Relaxed structures from a DFT study of N on O's site next to Sr on Hf's site in HfZrO4 (Pc)

They can include metastable forms and reference structures, such as a clean host or a free molecule. Learned potentials proposed many of the starting structures, and made any amorphous part.

A periodic cell (Hf23NO95SrZr24, charge +2, net moment 1 μB), relaxed in HSE06:
144
Lattice="-5.2703 -10.0914 5.0721 -5.2277 5.0457 -10.1443 5.2845 -5.0457 -10.1443" pbc="T T T"
Zr -0.031 -1.217 -17.666
O -1.348 -4.845 -16.505
O -1.374 0.173 -16.44
O -0.656 -2.157 -15.877
O -3.263 -2.896 -15.82
Hf -2.469 -6.173 -15.281
Hf 0.233 -3.845 -15.256
Hf -2.43 -1.18 -15.176
O -1.252 -4.759 -14.034
O -3.806 -5.238 -13.926
O -3.809 -0.18 -13.929
O -1.166 0.204 -13.936
O -1.896 -7.238 -13.475
O -4.497 -7.893 -13.428
O -4.525 -2.886 -13.354
O 0.746 -2.904 -13.403
O -1.912 -2.15 -13.341
Zr -0.243 -6.224 -13.032
Zr -2.77 -8.954 -12.725
Zr -5.384 -6.216 -12.684
Zr -2.775 -3.864 -12.657
Zr 2.551 -3.828 -12.708
Zr -0.131 -1.195 -12.69
Zr -2.746 1.179 -12.663
O -1.5 -10.037 -11.511
O -1.348 -5.202 -11.468
O -4.031 -10.207 -11.387
O -4.054 -5.201 -11.381
O 3.928 -4.81 -11.375
O -3.99 -0.211 -11.397
O -1.358 0.162 -11.399
O 1.284 -5.432 -11.261
N 0.861 -6.701 -11.156
O -3.128 -7.876 -10.908
O -5.925 -7.242 -10.888
O 1.932 -2.964 -10.865
O -0.705 -2.245 -10.875
O -5.951 -2.137 -10.863
O -3.319 2.176 -10.871
O -3.287 -2.907 -10.821
Hf -2.444 -11.272 -10.153
Hf -5.069 -8.911 -10.12
Sr -0.022 -8.813 -10.093
Hf -2.588 -6.138 -10.065
Hf -5.103 -3.816 -10.132
Hf -2.432 -1.174 -10.143
Hf -5.039 1.157 -10.142
Hf 0.196 -3.776 -9.993
Hf 3.108 -6.061 -9.93
O -3.867 -10.298 -8.879
O -3.85 -5.179 -8.851
O -6.447 -4.864 -8.882
O -1.21 -4.863 -8.903
O -3.81 -0.189 -8.882
O -6.447 0.197 -8.898
O -1.183 0.178 -8.885
O -1.343 -10.062 -8.765
O 1.521 -5.163 -8.838
O 4.193 -4.804 -8.79
O -1.764 -7.313 -8.525
O -1.883 -12.371 -8.385
O -4.449 -7.854 -8.409
O -7.146 -7.235 -8.351
O 3.45 -7.211 -8.29
O -4.547 -2.851 -8.309
O 0.715 -2.843 -8.295
O -7.148 -2.176 -8.312
O -1.891 -2.169 -8.339
O -4.515 2.157 -8.326
O 0.86 -7.797 -8.119
Zr -0.127 -11.271 -7.604
Zr -2.759 -8.954 -7.625
Zr 2.471 -8.909 -7.586
Zr -5.411 -6.23 -7.601
Zr -0.124 -6.2 -7.561
Zr -8.023 -3.866 -7.632
Zr -2.777 -3.814 -7.572
Zr -5.403 -1.155 -7.606
Zr -0.143 -1.123 -7.581
Zr -2.748 1.18 -7.627
Zr 2.528 -3.824 -7.508
O -4.024 -5.236 -6.361
O -4.003 -10.318 -6.334
O 1.227 -10.265 -6.309
O -1.383 -9.892 -6.294
O -9.255 -5.234 -6.333
O 1.235 -5.213 -6.295
O -1.406 -4.856 -6.339
O -6.64 -4.846 -6.347
O -3.997 -0.184 -6.328
O -1.384 0.197 -6.325
O -0.716 -12.273 -5.795
O -3.336 -7.914 -5.842
O -5.959 -7.252 -5.831
O -0.709 -7.224 -5.794
O -3.333 -2.866 -5.773
O -8.577 -2.842 -5.819
O 1.92 -2.84 -5.761
O -0.712 -2.186 -5.799
O -3.357 2.216 -5.843
O -5.934 -2.112 -5.7
Hf 0.249 -13.918 -5.089
Hf -2.434 -11.269 -5.064
Hf -5.058 -8.923 -5.071
Hf 0.178 -8.904 -5.052
Hf -7.68 -6.235 -5.078
Hf -2.454 -6.247 -5.103
Hf -5.092 -3.889 -5.106
Hf 0.183 -3.856 -5.052
Hf -2.421 -1.186 -5.067
O -3.841 -5.247 -3.883
O -3.826 -10.275 -3.805
O -1.209 -9.915 -3.8
O -9.065 -5.26 -3.807
O -6.446 -4.87 -3.834
O -1.214 -4.876 -3.828
O -3.857 -0.2 -3.788
O -1.203 0.149 -3.796
O -1.928 -12.265 -3.262
O -4.543 -7.918 -3.274
O -7.152 -7.249 -3.303
O -1.919 -7.217 -3.275
O -4.57 -2.924 -3.256
O -1.921 -2.201 -3.266
O 0.701 -2.88 -3.243
Zr -2.764 -3.967 -2.658
Zr -2.786 -8.893 -2.522
Zr -5.395 -6.219 -2.512
Zr -0.158 -6.222 -2.527
Zr -0.147 -1.193 -2.522
O -3.908 -5.243 -1.352
O -4.032 -10.266 -1.253
O -1.412 -9.893 -1.256
O -1.392 -4.777 -1.275
O -3.4 -2.463 -0.853
O -3.337 -7.908 -0.69
O -5.962 -7.23 -0.711
O -0.716 -2.171 -0.676
Hf -2.449 -11.241 0.008
Hf -5.079 -8.903 0.018
Hf -2.496 -6.165 -0.002
O -3.843 -10.293 1.266
O -3.827 -5.264 1.337
O -4.574 -7.941 1.831

A periodic cell (Hf23NO95SrZr24, charge +1), relaxed in HSE06:
144
Lattice="-5.2703 -10.0914 5.0721 -5.2277 5.0457 -10.1443 5.2845 -5.0457 -10.1443" pbc="T T T"
Zr -0.066 -1.197 -17.7
O -1.349 -4.862 -16.481
O -1.375 0.179 -16.451
O -0.663 -2.163 -15.901
O -3.247 -2.91 -15.787
Hf 0.222 -3.849 -15.254
Hf -2.443 -6.195 -15.232
Hf -2.425 -1.179 -15.177
O -1.225 -4.769 -13.999
O -3.799 -5.243 -13.907
O -3.805 -0.181 -13.926
O -1.164 0.2 -13.942
O -4.505 -7.901 -13.419
O -1.852 -7.227 -13.421
O 0.739 -2.901 -13.404
O -4.529 -2.888 -13.346
O -1.91 -2.147 -13.34
Zr -0.131 -6.208 -12.949
Zr -2.76 -8.937 -12.721
Zr -5.383 -6.217 -12.678
Zr -2.759 -3.871 -12.652
Zr 2.544 -3.835 -12.706
Zr -0.131 -1.197 -12.684
Zr -2.748 1.177 -12.662
O -1.498 -10.03 -11.504
O -4.038 -10.218 -11.396
O -4.058 -5.203 -11.373
O -1.378 -5.129 -11.432
O 3.883 -4.842 -11.382
O -3.996 -0.205 -11.395
O -1.362 0.165 -11.4
O 1.196 -5.361 -11.309
N 0.72 -6.691 -10.997
O -3.141 -7.878 -10.894
O -5.922 -7.239 -10.877
O 1.927 -2.939 -10.871
O -0.707 -2.241 -10.872
O -5.956 -2.141 -10.861
O -3.325 2.18 -10.87
O -3.296 -2.898 -10.818
Hf -2.444 -11.274 -10.152
Hf -5.063 -8.916 -10.127
Sr 0.004 -8.798 -10.075
Hf -2.58 -6.133 -10.064
Hf -5.104 -3.818 -10.131
Hf -2.433 -1.174 -10.142
Hf -5.051 1.162 -10.138
Hf 2.988 -6.12 -9.984
Hf 0.185 -3.82 -10.038
O -3.864 -10.299 -8.88
O -6.445 -4.869 -8.877
O -1.226 -4.847 -8.881
O -3.81 -0.183 -8.883
O -6.444 0.187 -8.884
O -1.179 0.179 -8.888
O -1.343 -10.06 -8.76
O -3.851 -5.188 -8.849
O 1.492 -5.164 -8.822
O 4.145 -4.831 -8.825
O -1.775 -7.307 -8.508
O -1.883 -12.372 -8.381
O -4.458 -7.866 -8.397
O -7.147 -7.238 -8.348
O 3.409 -7.222 -8.31
O -4.545 -2.856 -8.317
O 0.713 -2.844 -8.318
O -7.15 -2.189 -8.32
O -1.904 -2.158 -8.332
O -4.526 2.166 -8.326
O 0.831 -7.844 -8.033
Zr -0.126 -11.269 -7.594
Zr -2.758 -8.955 -7.622
Zr 2.476 -8.922 -7.564
Zr -5.412 -6.235 -7.599
Zr -0.127 -6.204 -7.565
Zr -8.027 -3.863 -7.616
Zr -2.773 -3.818 -7.576
Zr -5.405 -1.167 -7.603
Zr -0.137 -1.139 -7.595
Zr -2.755 1.181 -7.623
Zr 2.512 -3.832 -7.53
O -4.025 -5.237 -6.357
O -4.006 -10.309 -6.333
O 1.234 -10.287 -6.283
O -1.384 -9.898 -6.288
O -9.276 -5.235 -6.329
O 1.235 -5.222 -6.288
O -6.649 -4.862 -6.344
O -1.406 -4.861 -6.33
O -4.007 -0.184 -6.339
O -1.383 0.196 -6.331
O -0.722 -12.288 -5.795
O -3.333 -7.909 -5.834
O -5.963 -7.254 -5.825
O -0.705 -7.22 -5.77
O -8.578 -2.856 -5.787
O -3.334 -2.861 -5.79
O 1.92 -2.845 -5.767
O -0.704 -2.195 -5.819
O -3.35 2.203 -5.831
O -5.947 -2.146 -5.737
Hf 0.221 -13.942 -5.079
Hf -2.437 -11.276 -5.062
Hf -5.057 -8.92 -5.068
Hf -7.688 -6.235 -5.071
Hf -2.45 -6.242 -5.087
Hf -5.087 -3.891 -5.105
Hf -2.411 -1.187 -5.083
Hf 0.187 -8.904 -5.046
Hf 0.18 -3.862 -5.049
O -3.835 -5.236 -3.869
O -3.821 -10.271 -3.805
O -1.202 -9.917 -3.794
O -9.073 -5.253 -3.807
O -6.445 -4.869 -3.832
O -1.209 -4.876 -3.814
O -3.826 -0.186 -3.819
O -1.192 0.15 -3.799
O -1.926 -12.266 -3.259
O -4.545 -7.914 -3.271
O -7.159 -7.247 -3.299
O -1.924 -7.219 -3.264
O -4.548 -2.911 -3.292
O -1.893 -2.211 -3.312
O 0.709 -2.878 -3.247
Zr -2.779 -3.931 -2.627
Zr -2.787 -8.896 -2.518
Zr -5.394 -6.213 -2.506
Zr -0.159 -6.224 -2.524
Zr -0.158 -1.198 -2.521
O -4.035 -10.271 -1.253
O -1.417 -9.898 -1.252
O -3.914 -5.261 -1.342
O -1.397 -4.781 -1.26
O -3.405 -2.486 -0.935
O -3.337 -7.914 -0.687
O -5.962 -7.233 -0.71
O -0.732 -2.179 -0.685
Hf -2.453 -11.248 0.011
Hf -5.078 -8.906 0.019
Hf -2.498 -6.167 0.002
O -3.837 -10.291 1.271
O -3.819 -5.274 1.353
O -4.574 -7.94 1.838

A periodic cell (Hf23NO95SrZr24, net moment 1 μB), relaxed in HSE06:
144
Lattice="-5.2703 -10.0914 5.0721 -5.2277 5.0457 -10.1443 5.2845 -5.0457 -10.1443" pbc="T T T"
Zr -0.131 -1.2 -17.779
O -1.365 -4.857 -16.47
O -1.383 0.177 -16.474
O -0.689 -2.177 -15.945
O -3.259 -2.91 -15.788
Hf 0.216 -3.845 -15.264
Hf -2.419 -6.219 -15.209
Hf -2.426 -1.187 -15.195
O -1.174 -4.818 -13.963
O -3.792 -5.242 -13.895
O -3.802 -0.196 -13.934
O -1.166 0.191 -13.937
O -4.523 -7.915 -13.425
O -1.839 -7.24 -13.426
O 0.73 -2.875 -13.433
O -1.917 -2.167 -13.37
O -4.529 -2.899 -13.34
Zr -0.015 -6.178 -12.892
Zr -2.764 -8.944 -12.754
Zr -5.37 -6.229 -12.659
Zr 2.513 -3.858 -12.669
Zr -2.829 -3.839 -12.66
Zr -0.144 -1.221 -12.674
Zr -2.749 1.162 -12.664
O -1.504 -10.02 -11.508
O -4.062 -10.306 -11.427
O 1.226 -5.191 -11.44
O -1.3 -5.096 -11.397
O 3.887 -4.852 -11.416
O -3.994 -0.204 -11.402
O -1.37 0.145 -11.395
O -4.036 -5.243 -11.326
N -1.085 -6.39 -11.003
O -3.279 -8.002 -10.928
O -5.932 -7.251 -10.875
O -3.325 -2.886 -10.854
O -0.739 -2.303 -10.905
O -5.971 -2.159 -10.87
O -3.305 2.17 -10.878
O 1.93 -2.853 -10.834
Hf -5.084 -8.978 -10.192
Hf 2.854 -6.213 -10.159
Hf -2.446 -11.275 -10.145
Sr 0.028 -8.691 -10.149
Hf 0.231 -3.877 -10.076
Hf -5.11 -3.819 -10.128
Hf -2.436 -1.18 -10.138
Hf -5.055 1.175 -10.143
Hf -2.865 -6.439 -9.765
O -3.89 -10.27 -8.878
O 1.433 -5.239 -8.876
O -6.483 -4.852 -8.874
O -1.29 -4.871 -8.873
O 4.075 -4.834 -8.871
O -3.796 -0.164 -8.895
O -6.444 0.19 -8.884
O -1.167 0.162 -8.889
O -1.336 -10.012 -8.787
O -3.952 -5.104 -8.763
O -4.335 -7.702 -8.567
O 3.359 -7.23 -8.366
O -4.529 -2.797 -8.351
O -1.91 -12.324 -8.343
O -7.119 -7.253 -8.349
O -1.799 -7.344 -8.307
O 0.722 -2.881 -8.323
O -7.162 -2.181 -8.318
O -1.896 -2.154 -8.334
O -4.533 2.166 -8.33
O 0.786 -7.841 -8.022
Zr -0.138 -11.255 -7.616
Zr -2.769 -9.02 -7.577
Zr 2.461 -8.911 -7.58
Zr -5.453 -6.189 -7.579
Zr 2.5 -3.87 -7.592
Zr -8.044 -3.849 -7.615
Zr -2.765 -3.803 -7.574
Zr -5.413 -1.154 -7.605
Zr -0.12 -1.162 -7.602
Zr -2.758 1.185 -7.619
Zr -0.151 -6.187 -7.541
O -4.014 -0.181 -6.355
O -4.031 -10.296 -6.326
O 1.223 -10.293 -6.279
O -1.385 -9.897 -6.285
O -9.268 -5.229 -6.345
O -4.025 -5.239 -6.317
O 1.243 -5.224 -6.306
O -6.65 -4.863 -6.343
O -1.409 -4.847 -6.305
O -1.372 0.188 -6.348
O -0.713 -12.283 -5.788
O -3.345 -7.907 -5.821
O -5.965 -7.267 -5.842
O -8.58 -2.866 -5.776
O 1.928 -2.863 -5.787
O -3.334 -2.845 -5.791
O -5.948 -2.164 -5.767
O -0.691 -2.199 -5.824
O -3.336 2.181 -5.817
O -0.696 -7.196 -5.704
Hf 0.186 -13.962 -5.089
Hf 0.185 -8.909 -5.057
Hf -7.698 -6.239 -5.076
Hf -2.461 -6.223 -5.052
Hf -5.072 -3.883 -5.081
Hf -2.397 -1.175 -5.092
Hf -2.419 -11.278 -5.035
Hf -5.061 -8.913 -5.044
Hf 0.186 -3.867 -5.047
O -3.788 -0.16 -3.86
O -3.813 -10.27 -3.796
O -1.183 -9.912 -3.778
O -9.095 -5.259 -3.835
O -3.835 -5.215 -3.828
O -6.45 -4.881 -3.842
O -1.196 -4.869 -3.795
O -1.188 0.17 -3.813
O -4.546 -7.916 -3.257
O -7.16 -7.255 -3.315
O -4.549 -2.892 -3.284
O 0.733 -2.879 -3.26
O -1.881 -2.193 -3.321
O -1.927 -12.262 -3.237
O -1.933 -7.219 -3.244
Zr -2.779 -8.897 -2.501
Zr -5.393 -6.203 -2.498
Zr -0.176 -6.207 -2.519
Zr -2.777 -3.874 -2.52
Zr -0.146 -1.187 -2.539
O -4.031 -10.283 -1.255
O -3.926 -5.321 -1.324
O -1.366 -4.82 -1.252
O -1.412 -9.913 -1.245
O -3.274 -2.715 -0.883
O -3.331 -7.935 -0.672
O -5.976 -7.238 -0.706
O -0.661 -2.151 -0.704
Hf -2.457 -11.271 0.003
Hf -5.081 -8.91 0.012
Hf -2.505 -6.168 0.01
O -3.843 -10.297 1.266
O -3.83 -5.261 1.348
O -4.581 -7.934 1.832

A periodic cell (Hf23NO95SrZr24, charge +2, net moment 1 μB), relaxed in DD-r2SCAN (20.5% exact exchange):
144
Lattice="-5.2573 -10.0683 5.0593 -5.2122 5.0342 -10.1186 5.2723 -5.0342 -10.1186" pbc="T T T"
Zr -0.032 -1.212 -17.622
O -1.336 -4.832 -16.459
O -1.364 0.176 -16.401
O -3.249 -2.896 -15.766
O -0.65 -2.149 -15.824
Hf -2.462 -6.16 -15.238
Hf 0.231 -3.842 -15.219
Hf -2.423 -1.176 -15.141
O -1.254 -4.746 -13.996
O -3.803 -5.232 -13.895
O -3.806 -0.189 -13.899
O -1.17 0.208 -13.906
O -4.494 -7.886 -13.384
O -1.901 -7.207 -13.422
O 0.733 -2.914 -13.356
O -4.522 -2.892 -13.31
O -1.917 -2.135 -13.299
Zr -0.235 -6.207 -12.997
Zr -2.762 -8.935 -12.693
Zr -5.37 -6.202 -12.654
Zr 2.545 -3.826 -12.678
Zr -0.13 -1.193 -12.659
Zr -2.767 -3.853 -12.626
Zr -2.738 1.173 -12.632
O -1.495 -10.021 -11.484
O -4.016 -10.188 -11.357
O -4.031 -5.195 -11.355
O -1.32 -5.172 -11.423
O -3.973 -0.215 -11.369
O -1.348 0.164 -11.371
O 1.295 -5.432 -11.257
O 3.926 -4.799 -11.348
N 0.865 -6.696 -11.11
O -3.114 -7.864 -10.866
O -5.903 -7.22 -10.847
O 1.929 -2.967 -10.826
O -3.276 -2.906 -10.779
O -0.702 -2.238 -10.836
O -5.932 -2.129 -10.819
O -3.308 2.166 -10.832
Hf -2.44 -11.248 -10.127
Hf -5.056 -8.894 -10.096
Sr -0.03 -8.792 -10.075
Hf -5.09 -3.812 -10.107
Hf -2.426 -1.171 -10.118
Hf -5.027 1.15 -10.115
Hf -2.58 -6.121 -10.04
Hf 0.187 -3.788 -9.989
Hf 3.097 -6.049 -9.911
O -3.864 -10.284 -8.86
O -6.438 -4.848 -8.864
O -1.221 -4.842 -8.876
O -3.809 -0.198 -8.863
O -6.438 0.201 -8.876
O -1.185 0.179 -8.868
O -3.848 -5.178 -8.832
O 1.5 -5.172 -8.83
O 4.167 -4.785 -8.773
O -1.347 -10.035 -8.748
O -1.766 -7.289 -8.497
O -1.889 -12.334 -8.351
O -4.446 -7.849 -8.377
O -7.137 -7.21 -8.322
O 3.427 -7.186 -8.263
O -4.546 -2.86 -8.275
O 0.699 -2.859 -8.275
O -7.139 -2.162 -8.275
O -1.901 -2.151 -8.303
O -4.515 2.14 -8.294
O 0.84 -7.8 -8.08
Zr -0.127 -11.245 -7.588
Zr -2.753 -8.936 -7.605
Zr 2.465 -8.893 -7.568
Zr -5.397 -6.216 -7.583
Zr -8.003 -3.861 -7.613
Zr -2.769 -3.809 -7.553
Zr -5.388 -1.154 -7.586
Zr -0.14 -1.131 -7.567
Zr -2.739 1.172 -7.609
Zr -0.126 -6.187 -7.542
Zr 2.514 -3.822 -7.499
O -3.987 -10.301 -6.319
O 1.229 -10.249 -6.294
O -1.374 -9.871 -6.28
O -9.225 -5.228 -6.317
O -4.006 -5.23 -6.343
O 1.239 -5.209 -6.283
O -6.615 -4.833 -6.331
O -1.396 -4.845 -6.32
O -3.98 -0.191 -6.315
O -1.372 0.197 -6.311
O -0.712 -12.244 -5.767
O -3.326 -7.901 -5.813
O -5.943 -7.234 -5.806
O -0.706 -7.205 -5.763
O -8.549 -2.843 -5.789
O -0.707 -2.182 -5.774
O -3.347 2.202 -5.816
O -3.321 -2.867 -5.741
O 1.916 -2.841 -5.742
O -5.913 -2.102 -5.662
Hf 0.247 -13.89 -5.076
Hf -2.431 -11.247 -5.053
Hf -5.047 -8.907 -5.059
Hf -7.662 -6.22 -5.067
Hf -2.451 -6.231 -5.087
Hf -5.08 -3.884 -5.091
Hf -2.415 -1.182 -5.059
Hf 0.176 -8.888 -5.042
Hf 0.181 -3.854 -5.042
O -3.841 -5.241 -3.872
O -3.824 -10.263 -3.8
O -1.215 -9.887 -3.795
O -9.052 -5.257 -3.8
O -6.439 -4.852 -3.828
O -1.219 -4.86 -3.821
O -3.851 -0.205 -3.791
O -1.207 0.154 -3.792
O -4.54 -7.913 -3.257
O -7.142 -7.226 -3.288
O -1.926 -7.19 -3.254
O -1.935 -12.228 -3.243
O -4.569 -2.927 -3.231
O 0.69 -2.887 -3.228
O -1.927 -2.185 -3.248
Zr -2.759 -3.955 -2.647
Zr -2.779 -8.878 -2.517
Zr -5.383 -6.207 -2.506
Zr -0.159 -6.208 -2.521
Zr -0.146 -1.191 -2.52
O -4.015 -10.25 -1.253
O -1.401 -9.869 -1.254
O -3.896 -5.238 -1.345
O -1.385 -4.765 -1.27
O -3.386 -2.473 -0.837
O -3.325 -7.898 -0.675
O -5.946 -7.215 -0.696
O -0.711 -2.166 -0.664
Hf -2.445 -11.218 0.005
Hf -5.067 -8.889 0.015
Hf -2.493 -6.152 0
O -3.842 -10.28 1.259
O -3.826 -5.26 1.328
O -4.573 -7.936 1.837

A periodic cell (Hf23NO95SrZr24, charge +1), relaxed in DD-r2SCAN (20.5% exact exchange):
144
Lattice="-5.2573 -10.0683 5.0593 -5.2122 5.0342 -10.1186 5.2723 -5.0342 -10.1186" pbc="T T T"
Zr -0.063 -1.193 -17.656
O -1.335 -4.848 -16.439
O -1.362 0.181 -16.41
O -0.655 -2.155 -15.848
O -3.232 -2.908 -15.737
Hf -2.435 -6.18 -15.194
Hf 0.224 -3.844 -15.216
Hf -2.416 -1.174 -15.14
O -1.225 -4.755 -13.965
O -3.793 -5.237 -13.878
O -3.799 -0.188 -13.895
O -1.165 0.206 -13.91
O -4.5 -7.893 -13.376
O -1.856 -7.2 -13.376
O 0.729 -2.907 -13.359
O -4.523 -2.892 -13.303
O -1.912 -2.132 -13.298
Zr -0.129 -6.195 -12.916
Zr -2.751 -8.919 -12.691
Zr 2.539 -3.831 -12.673
Zr -0.127 -1.193 -12.653
Zr -5.367 -6.201 -12.648
Zr -2.749 -3.862 -12.622
Zr -2.738 1.172 -12.632
O -1.49 -10.011 -11.477
O -4.02 -10.199 -11.367
O -1.357 -5.107 -11.397
O 3.881 -4.829 -11.354
O -3.977 -0.208 -11.367
O -1.349 0.169 -11.372
O 1.21 -5.347 -11.287
O -4.036 -5.195 -11.347
N 0.724 -6.672 -10.961
O -3.127 -7.866 -10.854
O -5.901 -7.218 -10.838
O -3.282 -2.896 -10.778
O 1.926 -2.934 -10.831
O -0.701 -2.232 -10.833
O -5.934 -2.133 -10.819
O -3.312 2.171 -10.831
Hf -2.438 -11.248 -10.126
Hf -5.048 -8.898 -10.103
Sr 0 -8.776 -10.058
Hf -5.089 -3.813 -10.107
Hf -2.425 -1.169 -10.117
Hf -5.038 1.157 -10.113
Hf -2.569 -6.116 -10.041
Hf 2.979 -6.104 -9.962
Hf 0.183 -3.818 -10.02
O -3.859 -10.283 -8.861
O -6.434 -4.851 -8.859
O -1.229 -4.829 -8.86
O -3.806 -0.191 -8.865
O -6.433 0.194 -8.864
O -1.181 0.183 -8.869
O -3.845 -5.185 -8.831
O 1.482 -5.161 -8.803
O 4.125 -4.812 -8.805
O -1.344 -10.032 -8.744
O -1.773 -7.282 -8.481
O -4.453 -7.859 -8.367
O -1.887 -12.333 -8.348
O -7.136 -7.212 -8.318
O 3.389 -7.195 -8.281
O -4.541 -2.863 -8.285
O 0.703 -2.852 -8.29
O -7.138 -2.173 -8.286
O -1.907 -2.142 -8.3
O -4.523 2.149 -8.294
O 0.816 -7.842 -8.001
Zr -0.125 -11.242 -7.579
Zr -2.749 -8.934 -7.603
Zr -5.396 -6.22 -7.582
Zr -8.004 -3.856 -7.598
Zr -2.763 -3.811 -7.558
Zr -5.388 -1.164 -7.585
Zr -0.133 -1.139 -7.579
Zr -2.746 1.175 -7.605
Zr 2.472 -8.905 -7.547
Zr -0.124 -6.189 -7.547
Zr 2.506 -3.825 -7.515
O -3.988 -10.289 -6.318
O 1.238 -10.268 -6.27
O -1.372 -9.873 -6.275
O -9.244 -5.227 -6.313
O -4.005 -5.23 -6.341
O 1.241 -5.215 -6.273
O -6.623 -4.847 -6.329
O -1.393 -4.847 -6.314
O -3.987 -0.19 -6.324
O -1.37 0.199 -6.316
O -0.716 -12.257 -5.768
O -3.321 -7.894 -5.807
O -5.944 -7.234 -5.799
O -8.55 -2.856 -5.759
O -3.321 -2.86 -5.761
O -0.698 -2.187 -5.793
O -3.338 2.192 -5.804
O -0.7 -7.199 -5.742
O 1.919 -2.843 -5.742
O -5.925 -2.136 -5.705
Hf 0.219 -13.912 -5.066
Hf -2.431 -11.249 -5.051
Hf -5.045 -8.902 -5.056
Hf -7.669 -6.219 -5.06
Hf -2.444 -6.225 -5.073
Hf -5.073 -3.884 -5.092
Hf -2.404 -1.182 -5.073
Hf 0.187 -8.886 -5.037
Hf 0.18 -3.857 -5.038
O -3.834 -5.232 -3.86
O -3.817 -10.256 -3.8
O -1.205 -9.886 -3.789
O -9.057 -5.25 -3.801
O -6.437 -4.851 -3.827
O -1.211 -4.859 -3.809
O -3.82 -0.192 -3.816
O -1.195 0.156 -3.794
O -4.541 -7.908 -3.254
O -7.147 -7.222 -3.284
O -4.547 -2.916 -3.272
O -1.897 -2.195 -3.295
O -1.93 -12.226 -3.241
O -1.928 -7.191 -3.245
O 0.699 -2.883 -3.23
Zr -2.772 -3.921 -2.619
Zr -2.777 -8.878 -2.514
Zr -5.381 -6.2 -2.501
Zr -0.158 -6.209 -2.519
Zr -0.156 -1.195 -2.516
O -4.016 -10.252 -1.251
O -1.405 -9.872 -1.25
O -3.9 -5.253 -1.337
O -1.388 -4.768 -1.258
O -3.392 -2.488 -0.926
O -3.324 -7.901 -0.673
O -5.944 -7.215 -0.696
O -0.727 -2.171 -0.671
Hf -2.447 -11.221 0.009
Hf -5.065 -8.889 0.018
Hf -2.492 -6.153 0.002
O -3.835 -10.276 1.264
O -3.817 -5.268 1.342
O -4.571 -7.934 1.843
